Au$_4$Sn$_3$ (I$\bar{4}$3d), Sb$_{\mathrm{Sn}}$, 1-in-12 replacement; rev-vdW-DF2; DOS near E$_F$ (about ±0.4 eV): 0.365 states/eV per atom
Sr$_5$Au$_2$Ga (Fmmm), Hg$_{\mathrm{Ga}}$, 1-in-4 replacement; hybrid DFT (HSE06); DOS near E$_F$ (about ±0.4 eV): 0.607 states/eV per atom
TaNbMo$_2$P$_4$ (P3m1); hybrid DFT (HSE06); DOS near E$_F$ (about ±0.4 eV): 0.315 states/eV per atom
LaCu$_2$GaGe (P4/nmm); N12; DOS near E$_F$ (about ±0.4 eV): 0.461 states/eV per atom